DFT results

compound	system	theory	remark	ECoN in cation layer 7 (numbered from the side with the higher vacuum level)	ECoN in cation layer 8 (numbered from the side with the higher vacuum level)
a free-standing (011) film of 8 cation layers cut from monoclinic (P21/c) Hf0.5Zr0.5O2	Hf and Zr in alternate planes, with 3 HCl taken up on each face per 38 Å² cell	r2SCAN+rVV10	not checked against measurements; some molecules are loosely bound and turn easily; sensitive to the arrangement of H	6.6	6.6